Relaxed structures from a DFT study of Ga on As's site near the interface of Al2O3 on In0.5Ga0.5As(110)

They can include metastable forms and reference structures, such as a clean host or a free molecule. Learned potentials proposed many of the starting structures, and made any amorphous part.

A periodic cell (Al60As53Ga31H4In24O90, charge +2), relaxed in r2SCAN:
262
Lattice="11.849 0 0 0 12.4576 0 0.4713 -0.3127 30.4117" pbc="T T T"
As 1.656 4.15 0.175
As 1.64 8.247 0.177
As 7.354 8.272 0.176
As 1.649 0.002 0.301
As 7.816 4.152 0.425
Ga 3.101 6.207 0.485
Ga 9.069 1.91 0.636
Ga 8.893 6.464 0.653
Ga 8.932 10.039 0.721
Ga 2.745 10.316 0.791
As 7.728 12.293 0.8
Ga 2.776 2.118 0.862
H 8.54 12.305 2.08
In 0.221 4.144 2.376
In 0.28 8.239 2.416
In 6.125 4.184 2.484
In 6.063 8.228 2.458
In 0.181 12.373 2.478
As 10.493 2.042 2.624
As 4.466 2.141 2.635
As 4.443 6.182 2.584
As 10.444 6.219 2.553
As 4.415 10.276 2.595
As 10.454 10.261 2.632
In 5.848 12.419 2.684
As 1.746 -0.039 4.614
Ga 9.011 2.037 4.629
As 1.71 4.138 4.611
As 7.677 4.125 4.615
Ga 9.047 6.202 4.615
As 1.751 8.241 4.604
As 7.651 8.259 4.577
Ga 9.007 10.335 4.64
As 7.616 -0.036 4.662
Ga 3.078 2.071 4.698
Ga 3.134 6.179 4.653
Ga 3.085 10.326 4.67
In 0.124 8.277 6.648
In 0.144 -0.029 6.673
As 10.379 2.036 6.719
In 0.113 4.118 6.693
In 6.082 4.112 6.698
As 4.476 6.178 6.723
As 10.383 6.199 6.717
In 6.07 8.255 6.664
As 4.483 10.341 6.71
As 10.382 10.364 6.694
In 6.058 -0.021 6.757
As 4.456 2.054 6.771
As 1.715 8.276 8.736
Ga 3.093 10.339 8.74
As 1.725 -0.04 8.769
As 7.652 -0.019 8.839
Ga 3.095 2.022 8.844
Ga 9.017 2.044 8.779
As 1.746 4.126 8.841
As 7.652 4.111 8.817
Ga 3.106 6.223 8.764
Ga 9.01 6.19 8.768
As 7.679 8.282 8.751
Ga 9.033 10.359 8.754
In 11.838 4.149 10.781
As 4.501 6.222 10.786
In 6.095 8.285 10.821
In 11.998 8.314 10.827
As 4.484 10.353 10.774
As 10.362 10.363 10.824
In 6.038 -0.014 10.909
In 12.002 -0.047 10.853
As 10.371 2.019 10.911
In 6.047 4.107 10.9
As 10.355 6.259 10.901
As 4.398 2.06 10.963
Ga 3.073 6.269 12.774
Ga 8.931 10.342 12.834
Ga 1.97 4.086 12.918
As 7.612 8.241 12.946
As 1.757 8.315 12.886
Ga 3.2 10.306 12.851
As 1.749 12.295 12.934
As 7.589 -0.024 13.001
Ga 8.959 2.025 12.969
As 7.604 4.109 13.017
Ga 8.977 6.172 12.966
Ga 3.073 1.867 13.106
As 10.257 10.252 14.85
As 4.359 6.146 14.918
In 11.97 8.311 14.933
As 4.57 10.364 14.879
In 11.871 12.269 14.894
As 10.424 1.95 14.984
As 10.441 6.17 14.97
In 6.014 8.192 15.035
In 11.931 4.014 15.076
In 6.016 4.078 15.142
As 4.484 1.965 15.168
In 6.248 -0.057 15.289
Ga 2.635 6.455 16.666
Ga 3.013 10.298 16.743
As 1.624 -0.093 16.927
Ga 8.923 10.207 16.917
Ga 2.829 2.014 17.025
As 7.949 3.789 16.99
Ga 9.04 5.984 17.034
As 1.379 8.47 17.144
As 1.531 4.25 17.244
As 7.573 8.026 17.162
As 7.845 -0.057 17.382
Ga 9.685 1.716 17.413
H 3.99 10.413 17.974
H 7.19 3.985 18.287
O 3.586 6.622 18.317
O 10.328 9.99 18.274
O 10.888 2.841 18.48
O 3.398 1.446 18.893
O 9.971 5.54 18.859
O 10.48 0.513 18.997
O 4.992 4.054 19.138
Al 11.353 4.468 19.158
Al 10.971 11.349 19.2
Al 2.104 0.13 19.301
Al 3.812 5.279 19.409
Al 3.857 7.841 19.568
Al 7.033 8.435 19.622
O 5.163 9.019 19.563
Al 9.737 9.098 19.716
O 8.042 9.868 19.667
O 0.779 11.182 19.725
O 8.756 7.655 19.858
Al 11.186 1.834 19.998
Al 4.025 2.675 19.994
O 6.26 11.567 20.044
O 2.765 4.082 20.206
O 3.19 11.262 20.233
O 1.112 1.354 20.283
Al 8.986 6.025 20.261
O 2.28 8.348 20.327
Al 4.853 10.606 20.326
O 5.932 2.281 20.413
Al 6.245 3.998 20.41
O 0.68 5.666 20.376
O 7.342 5.376 20.531
O 4.522 6.501 20.519
Al 1.87 10.094 20.531
O 11.279 8.537 20.644
O 10.064 10.748 20.747
Al 6.302 0.66 20.779
O 10.915 3.599 20.766
Al 8.087 11.183 20.768
Al 0.767 7.374 20.88
O 8.039 0.511 21.102
O 6.695 7.937 21.388
Al 1.66 4.598 21.494
Al 5.931 6.312 21.613
O 10.658 1.166 21.681
O 3.545 2.148 21.677
Al 1.86 1.773 21.817
O 5.437 4.493 21.918
O 9.81 5.926 21.875
Al 11.169 9.945 21.97
O 5.213 0.389 22.078
O 1.177 9.952 22.148
O 4.968 10.168 22.092
Al 8.998 1.391 22.238
Al 10.177 4.193 22.268
O 7.749 10.469 22.391
O 1.129 3.192 22.524
O 8.721 3.125 22.613
Al 6.445 9.24 22.551
O 2.622 5.433 22.705
O 0.554 7.047 22.685
O 1.407 0.486 22.971
Al 4.808 1.953 23.013
Al 10.616 7.139 23.009
Al 11.457 0.407 23.067
O 5.187 6.588 23.176
O 10.41 8.867 23.165
Al 4.738 11.58 23.242
O 11.021 11.227 23.294
Al 4.32 5.018 23.352
O 8.927 0.418 23.715
O 11.116 4.381 23.732
Al 1.951 9.65 23.717
O 2.874 8.165 23.817
O 6.433 1.938 23.893
Al 1.952 6.604 23.912
Al 7.941 11.367 23.956
Al 7.567 3.279 24.123
O 4.26 3.402 24.052
O 3.204 10.867 24.14
O 4.071 0.716 24.168
O 6.12 8.73 24.182
O 6.24 11.663 24.186
Al 0.45 2.989 24.312
O 11.164 1.552 24.368
Al 4.512 7.646 24.406
Al 2.328 0.565 24.503
O 10.111 6.71 24.631
Al 10.7 10.021 24.597
O 6.897 4.739 24.654
O 3.584 6.015 24.911
O 0.678 9.663 24.908
O 2.047 2.237 24.97
O 8.848 10.246 24.955
Al 9.486 1.262 25.238
Al 5.975 0.626 25.296
Al 11.217 5.332 25.275
O 8.802 2.904 25.354
O 0.893 6.391 25.387
Al 3.686 2.788 25.595
O 12.068 3.834 25.87
Al 6.54 8.508 25.902
O 2.04 -0.211 26.046
O 7.707 0.442 25.965
Al 3.32 11.021 25.977
O 7.509 7.01 26.071
O 4.804 8.177 26.127
Al 9.259 7.033 26.166
Al 6.835 5.309 26.286
O 4.928 11.481 26.31
O 5.009 1.801 26.35
O 10.76 10.323 26.37
Al 3.768 5.609 26.649
O 2.98 3.986 26.75
O 10.185 5.649 26.773
O 2.509 9.708 26.825
Al 0.642 9.946 26.768
Al 8.97 10.098 26.788
O 10.077 1.407 26.886
O 7.121 9.82 26.928
O 5.36 5.435 27.084
Al 1.169 6.816 27.138
Al 8.971 3.048 27.157
Al 1.308 3.667 27.257
O 9.438 8.372 27.295
O 2.886 6.961 27.436
O 7.72 4.31 27.483
Al 3.723 8.564 27.521
O 12.138 8.275 27.585
Al 7.91 0.336 27.734
Al 5.746 10.736 27.701
Al 1.749 0.317 27.824
O 0.937 1.976 27.83
O 0.733 5.269 27.955
O 0.488 11.457 27.968
O 9.066 11.462 27.988
Al 4.952 1.215 28.099
O 3.385 0.551 28.247
Al 11.077 1.853 28.245
O 6.271 -0.122 28.311
O 8.022 1.99 28.273
O 10.391 3.501 28.321
Al 10.847 5.204 28.358
O 4.717 9.589 28.489
Al 10.657 8.252 28.625
Al 10.714 11.48 28.79
Al 6.934 3.324 28.851
O 5.412 2.575 29.05
O 10.506 6.603 29.363
O 10.689 0.71 29.514
O 10.579 9.811 29.499
H 4.654 5.894 29.762

A periodic cell (Al60As53Ga31H4In24O90, charge +3, net moment 1 μB), relaxed in r2SCAN:
262
Lattice="11.849 0 0 0 12.4576 0 0.4713 -0.3127 30.4117" pbc="T T T"
As 1.661 4.129 0.145
As 1.658 8.219 0.199
As 7.342 8.266 0.156
As 1.645 12.442 0.302
As 7.811 4.147 0.418
Ga 3.114 6.159 0.466
Ga 9.065 1.897 0.617
Ga 8.883 6.459 0.637
Ga 8.917 10.034 0.707
Ga 2.783 2.096 0.835
Ga 2.751 10.303 0.765
As 7.718 12.286 0.788
H 8.527 12.307 2.071
In 0.212 4.139 2.333
In 0.262 8.233 2.409
In 6.054 8.224 2.432
In 6.122 4.174 2.462
As 10.43 6.214 2.538
In 0.169 12.366 2.467
As 10.482 2.041 2.609
As 4.458 2.138 2.624
As 4.433 6.181 2.577
As 4.405 10.273 2.585
As 10.437 10.26 2.623
In 5.841 12.413 2.664
As 1.722 -0.039 4.608
As 7.6 -0.037 4.648
Ga 8.999 2.028 4.61
As 1.685 4.134 4.567
As 7.659 4.123 4.601
Ga 3.111 6.165 4.633
Ga 9.031 6.195 4.596
As 1.734 8.239 4.597
As 7.633 8.258 4.556
Ga 3.062 10.324 4.649
Ga 8.99 10.329 4.628
Ga 3.058 2.067 4.679
In 11.946 4.117 6.646
In 6.04 8.262 6.63
In 11.947 8.271 6.63
In 0.121 -0.028 6.667
In 6.039 -0.016 6.739
As 10.357 2.042 6.698
In 6.057 4.108 6.676
As 4.454 6.182 6.707
As 10.355 6.198 6.695
As 4.461 10.351 6.686
As 10.358 10.361 6.688
As 4.43 2.058 6.758
Ga 3.032 6.197 8.712
Ga 8.977 6.194 8.745
As 1.7 8.282 8.715
As 7.642 8.28 8.716
Ga 3.081 10.342 8.718
Ga 9.008 10.359 8.748
As 1.711 -0.039 8.761
As 7.644 -0.016 8.811
Ga 3.059 2.038 8.829
Ga 9.007 2.05 8.768
As 1.683 4.12 8.775
As 7.628 4.112 8.787
In 11.989 -0.027 10.844
As 4.463 6.143 10.75
As 10.312 6.249 10.84
In 6.078 8.25 10.805
In 11.955 8.291 10.776
As 4.479 10.33 10.752
As 10.357 10.368 10.815
In 6.042 -0.034 10.883
As 4.401 2.028 10.947
As 10.388 2.062 10.861
In 6.066 4.051 10.893
In 11.909 4.218 10.853
Ga 3.366 6.585 12.835
Ga 3.201 10.319 12.827
Ga 8.924 10.336 12.819
As 1.772 -0.127 12.921
Ga 8.991 2.013 12.916
Ga 1.587 3.613 12.907
Ga 8.988 6.175 12.936
As 7.6 8.227 12.934
As 1.702 8.32 12.869
As 7.601 -0.027 12.98
As 7.635 4.1 12.989
Ga 3.246 1.843 13.175
As 10.266 10.255 14.833
As 4.574 10.351 14.856
In 11.896 12.266 14.885
As 10.443 1.952 14.961
As 4.367 6.085 14.972
As 10.41 6.187 14.982
In 6.023 8.183 15.043
In 11.958 8.308 14.964
In 6.091 4.029 15.119
As 4.559 1.932 15.249
In 11.893 4.064 15.206
In 6.282 -0.09 15.277
Ga 2.612 6.46 16.706
Ga 3.037 10.316 16.738
As 1.636 -0.087 16.929
Ga 8.95 10.197 16.917
As 7.979 3.786 17.004
Ga 2.843 2.014 17.052
Ga 9.032 5.992 17.059
As 7.572 8.032 17.176
As 1.395 8.495 17.151
As 1.551 4.253 17.305
As 7.887 -0.064 17.364
Ga 9.722 1.718 17.438
H 4.03 10.425 17.953
H 7.16 3.965 18.262
O 3.601 6.627 18.328
O 10.34 9.987 18.281
O 10.912 2.849 18.491
O 3.405 1.449 18.906
O 9.982 5.548 18.871
O 10.492 0.52 19.002
O 5.006 4.056 19.151
Al 11.364 4.478 19.19
Al 10.976 11.351 19.21
Al 2.11 0.13 19.314
Al 3.829 5.284 19.425
Al 3.867 7.845 19.585
Al 7.035 8.444 19.638
O 5.17 9.027 19.57
Al 9.744 9.098 19.725
O 8.05 9.876 19.674
O 0.787 11.184 19.726
O 8.756 7.658 19.854
Al 11.196 1.838 20.017
Al 4.034 2.678 20.01
O 6.268 11.578 20.039
O 2.781 4.089 20.224
O 3.196 11.259 20.23
O 1.119 1.355 20.293
Al 8.991 6.03 20.273
O 2.283 8.347 20.332
Al 4.863 10.614 20.336
O 5.938 2.283 20.428
Al 6.254 3.999 20.431
O 0.682 5.663 20.392
O 7.35 5.377 20.538
O 4.535 6.507 20.531
Al 1.874 10.094 20.538
O 11.283 8.536 20.652
Al 6.308 0.662 20.794
O 10.909 3.597 20.779
O 10.073 10.751 20.753
Al 8.097 11.185 20.782
Al 0.771 7.374 20.895
O 8.047 0.514 21.108
O 6.704 7.942 21.399
Al 1.674 4.599 21.512
Al 5.94 6.316 21.629
O 10.663 1.164 21.69
O 3.549 2.147 21.687
Al 1.865 1.773 21.83
O 5.446 4.498 21.933
O 9.814 5.93 21.884
Al 11.173 9.945 21.983
O 5.212 0.384 22.084
O 4.975 10.169 22.096
Al 9.003 1.394 22.248
O 1.181 9.952 22.154
Al 10.175 4.196 22.283
O 7.754 10.474 22.402
O 1.133 3.194 22.532
O 8.72 3.126 22.623
Al 6.45 9.244 22.565
O 2.632 5.436 22.72
O 0.56 7.048 22.697
O 1.41 0.485 22.979
Al 4.81 1.95 23.024
Al 10.621 7.14 23.022
Al 11.46 0.406 23.078
O 5.194 6.593 23.189
O 10.412 8.867 23.174
O 11.024 11.226 23.304
Al 4.738 11.577 23.25
Al 4.333 5.02 23.371
O 8.93 0.419 23.723
O 11.12 4.381 23.742
Al 1.952 9.648 23.725
O 2.877 8.165 23.829
O 6.435 1.933 23.9
Al 1.958 6.604 23.926
Al 7.942 11.372 23.973
Al 7.563 3.277 24.134
O 4.263 3.4 24.061
O 3.205 10.864 24.145
O 4.075 0.713 24.178
O 6.121 8.734 24.194
O 6.238 11.658 24.195
Al 0.453 2.989 24.323
O 11.167 1.553 24.376
Al 4.515 7.649 24.417
Al 2.332 0.564 24.51
O 10.115 6.708 24.64
Al 10.701 10.021 24.609
O 6.883 4.734 24.665
O 3.593 6.016 24.925
O 0.679 9.662 24.917
O 2.05 2.236 24.979
O 8.849 10.245 24.966
Al 9.489 1.263 25.243
Al 5.97 0.621 25.305
Al 11.22 5.331 25.285
O 8.801 2.903 25.361
O 0.897 6.389 25.398
Al 3.687 2.788 25.604
O 12.071 3.833 25.881
Al 6.543 8.507 25.912
O 7.705 0.435 25.969
Al 3.321 11.015 25.98
O 2.045 -0.214 26.052
O 7.508 7.006 26.076
O 4.807 8.179 26.14
Al 9.257 7.028 26.171
Al 6.832 5.308 26.296
O 4.926 11.478 26.323
O 5.007 1.797 26.361
O 10.761 10.317 26.384
Al 3.773 5.608 26.663
O 2.983 3.985 26.76
O 10.184 5.645 26.78
O 2.51 9.705 26.834
Al 0.645 9.942 26.776
Al 8.968 10.094 26.797
O 10.074 1.403 26.892
O 7.12 9.816 26.942
O 5.363 5.433 27.107
Al 1.173 6.813 27.148
Al 8.969 3.046 27.164
Al 1.312 3.666 27.268
O 9.436 8.366 27.3
O 7.719 4.307 27.49
O 2.888 6.959 27.451
Al 3.725 8.562 27.53
O 12.144 8.272 27.6
Al 7.906 0.331 27.737
Al 5.744 10.732 27.714
Al 1.75 0.317 27.818
O 0.938 1.972 27.834
O 0.733 5.268 27.966
O 0.492 11.457 27.974
O 9.064 11.46 27.996
Al 4.95 1.208 28.107
Al 11.078 1.851 28.247
O 6.27 -0.126 28.322
O 3.38 0.551 28.268
O 8.015 1.986 28.276
O 10.389 3.497 28.331
Al 10.846 5.2 28.362
O 4.71 9.589 28.509
Al 10.655 8.248 28.626
Al 6.925 3.32 28.849
Al 10.715 11.476 28.785
O 5.406 2.567 29.065
O 10.504 6.599 29.369
O 10.689 0.707 29.517
O 10.578 9.807 29.502
H 4.666 5.878 29.747

A periodic cell (Al60As53Ga31H4In24O90, charge +3, net moment 1 μB), relaxed in r2SCAN:
262
Lattice="11.849 0 0 0 12.4576 0 0.4713 -0.3127 30.4117" pbc="T T T"
As 1.64 4.117 0.208
As 1.648 8.212 0.206
As 7.353 8.273 0.176
As 1.632 12.413 0.327
As 7.824 4.161 0.432
Ga 3.097 6.156 0.496
Ga 9.077 1.918 0.633
Ga 8.899 6.474 0.653
Ga 8.925 10.054 0.712
Ga 2.738 10.283 0.828
As 7.726 12.3 0.805
Ga 2.745 2.07 0.883
H 8.531 12.314 2.089
In 0.201 4.114 2.401
In 0.265 8.214 2.427
In 6.119 4.147 2.475
In 6.057 8.195 2.454
In 0.164 12.34 2.5
As 10.477 2.014 2.647
As 4.452 2.109 2.645
As 4.436 6.148 2.598
As 10.431 6.197 2.566
As 4.41 10.241 2.632
As 10.433 10.233 2.642
In 5.838 12.388 2.683
Ga 8.992 1.984 4.646
As 1.685 4.089 4.639
As 7.655 4.074 4.623
Ga 9.023 6.151 4.617
As 1.735 8.195 4.617
As 7.625 8.209 4.592
Ga 8.982 10.283 4.645
As 1.729 12.373 4.637
Ga 3.061 2.024 4.708
Ga 3.114 6.123 4.658
Ga 3.067 10.277 4.699
As 7.593 12.373 4.678
In 11.946 8.214 6.646
As 10.351 1.973 6.75
In 6.054 4.047 6.699
In 11.936 4.055 6.722
As 4.445 6.112 6.735
As 10.354 6.137 6.723
In 6.035 8.191 6.67
As 10.357 10.306 6.7
In 0.121 12.366 6.689
As 4.425 1.995 6.79
As 4.453 10.281 6.755
In 6.027 12.375 6.767
As 1.685 8.191 8.737
Ga 8.985 1.955 8.81
As 7.625 4.025 8.821
Ga 3.065 6.126 8.771
Ga 8.974 6.106 8.762
As 7.653 8.209 8.754
Ga 3.055 10.257 8.784
Ga 9.006 10.279 8.752
As 1.688 12.339 8.798
Ga 3.045 1.952 8.852
As 1.679 4.046 8.899
As 7.615 12.356 8.859
As 4.504 6.138 10.761
In 6.073 8.206 10.818
In 11.953 8.202 10.809
As 4.435 10.254 10.845
As 10.333 10.27 10.826
In 6.008 4 10.886
In 11.8 4.046 10.908
As 10.3 6.155 10.891
In 5.989 12.342 10.916
In 11.966 12.323 10.882
As 10.312 1.914 10.965
As 4.35 1.971 10.971
Ga 3.122 6.114 12.761
As 1.739 8.145 12.848
Ga 8.896 10.238 12.823
Ga 1.928 4.002 12.899
Ga 8.901 6.037 12.93
As 7.582 8.142 12.949
Ga 3.138 10.167 12.925
Ga 8.89 1.885 13.019
As 7.546 3.974 13.018
As 1.732 12.198 12.959
As 7.509 12.294 13.041
Ga 3.058 1.778 13.119
In 11.855 8.077 14.783
As 10.28 10.135 14.797
As 10.336 5.968 14.924
As 4.373 6.057 14.92
In 11.903 12.147 14.945
In 11.92 3.866 15.017
As 4.423 10.129 15.043
As 10.387 1.788 15.05
In 6.04 8.07 15.066
As 4.463 1.875 15.171
In 6.005 3.975 15.16
In 6.043 12.213 15.261
Ga 2.599 6.329 16.617
Ga 2.702 9.904 16.794
Ga 9 10.041 16.875
Ga 2.838 1.94 17.025
As 1.682 12.21 16.979
As 7.949 3.694 17.053
Ga 9.048 5.903 17.072
As 1.05 8.134 17.08
As 7.934 12.268 17.115
As 1.533 4.138 17.183
As 7.599 7.946 17.192
Ga 9.747 1.793 17.47
O 3.562 6.67 18.228
H 3.484 9.498 18.19
O 10.38 10.037 18.264
H 7.215 3.825 18.368
O 10.948 2.911 18.511
O 3.415 1.494 18.894
O 9.968 5.573 18.871
O 10.471 0.586 18.975
O 5 4.143 19.109
Al 11.37 4.538 19.212
Al 11.01 11.417 19.177
Al 2.137 0.172 19.331
Al 3.845 5.402 19.395
Al 3.87 8.025 19.359
O 5.278 9.137 19.539
Al 7.076 8.521 19.633
O 8.088 9.962 19.639
Al 9.783 9.171 19.722
O 0.801 11.247 19.77
O 8.8 7.739 19.864
Al 11.21 1.898 20.023
Al 4.032 2.769 19.97
O 6.305 11.689 19.982
O 2.788 4.184 20.18
O 3.248 11.295 20.179
O 1.134 1.412 20.282
Al 8.992 6.104 20.27
O 2.282 8.399 20.269
Al 4.931 10.689 20.34
O 5.95 2.37 20.407
Al 6.252 4.092 20.384
O 0.673 5.712 20.355
O 4.559 6.683 20.404
O 7.349 5.464 20.501
Al 1.917 10.136 20.524
O 11.313 8.61 20.641
O 10.102 10.825 20.735
Al 6.332 0.752 20.782
O 10.915 3.652 20.791
Al 8.143 11.259 20.77
Al 0.796 7.435 20.851
O 8.074 0.594 21.088
O 6.747 8.02 21.391
Al 1.688 4.669 21.485
Al 5.904 6.432 21.557
O 10.679 1.215 21.675
O 3.565 2.222 21.652
Al 1.884 1.843 21.816
O 5.408 4.613 21.857
O 9.823 5.995 21.876
Al 11.217 10.014 21.964
O 5.23 0.449 22.06
O 1.226 10.01 22.144
O 5.019 10.246 22.088
Al 9.023 1.464 22.243
Al 10.181 4.267 22.283
O 7.782 10.552 22.385
O 1.153 3.264 22.511
O 8.735 3.193 22.621
Al 6.488 9.31 22.559
O 2.645 5.506 22.69
O 0.579 7.102 22.662
O 1.433 0.552 22.963
Al 4.824 2.016 22.998
Al 10.645 7.208 23.003
Al 11.484 0.469 23.066
O 5.186 6.682 23.135
O 10.444 8.936 23.154
Al 4.762 11.647 23.242
Al 4.347 5.098 23.333
O 11.056 11.29 23.29
O 8.955 0.486 23.713
O 11.139 4.45 23.73
Al 1.978 9.713 23.72
O 2.894 8.229 23.822
O 6.45 1.998 23.88
Al 1.975 6.67 23.902
O 4.285 3.472 24.025
Al 7.966 11.441 23.966
O 4.09 0.78 24.149
Al 7.58 3.341 24.13
O 3.233 10.927 24.136
O 6.153 8.795 24.184
O 6.262 11.73 24.181
Al 0.472 3.059 24.304
O 11.188 1.622 24.358
Al 4.536 7.715 24.396
Al 2.352 0.633 24.496
O 10.141 6.779 24.627
Al 10.725 10.083 24.593
O 6.89 4.795 24.655
O 3.622 6.075 24.9
O 0.703 9.727 24.907
O 2.072 2.307 24.956
O 8.873 10.31 24.951
Al 9.515 1.33 25.235
Al 5.993 0.688 25.294
Al 11.243 5.399 25.272
O 8.819 2.967 25.354
O 0.922 6.452 25.382
Al 3.711 2.863 25.575
O 12.091 3.897 25.864
Al 6.565 8.565 25.903
O 2.069 -0.144 26.038
O 7.727 0.499 25.956
Al 3.342 11.08 25.971
O 7.534 7.065 26.066
O 4.827 8.24 26.118
Al 9.283 7.092 26.163
O 5.014 1.857 26.34
Al 6.853 5.37 26.289
O 4.947 11.545 26.308
O 10.782 10.373 26.369
Al 3.795 5.674 26.641
O 3.004 4.051 26.737
O 10.214 5.711 26.77
O 2.529 9.77 26.823
Al 0.663 9.999 26.767
Al 8.992 10.153 26.787
O 10.103 1.47 26.882
O 7.143 9.879 26.926
O 5.383 5.504 27.096
Al 1.195 6.871 27.138
Al 8.993 3.108 27.158
Al 1.333 3.724 27.244
O 9.457 8.426 27.297
O 2.91 7.022 27.432
O 7.741 4.368 27.484
Al 3.748 8.623 27.51
O 12.163 8.328 27.591
Al 7.925 0.39 27.727
Al 5.765 10.793 27.699
Al 1.766 0.379 27.802
O 0.956 2.034 27.823
O 0.762 5.321 27.956
O 0.506 11.52 27.963
O 9.087 11.52 27.985
Al 4.958 1.269 28.095
Al 11.096 1.911 28.249
O 6.287 -0.063 28.306
O 3.39 0.605 28.275
O 8.042 2.043 28.264
O 10.409 3.559 28.324
Al 10.874 5.259 28.355
O 4.74 9.641 28.484
Al 10.676 8.299 28.626
Al 6.949 3.373 28.842
Al 10.733 11.529 28.79
O 5.426 2.633 29.033
O 10.522 6.649 29.368
O 10.703 0.763 29.516
O 10.589 9.857 29.503
H 4.643 5.847 29.769
